Calculated properties

1. BaSeF (C2/m): r2SCAN density 5.18 g/cm³, energy above competing phases 56 meV/atom, cohesive energy 4.66 eV/atom, states at Fermi level 0.06 per eV per atom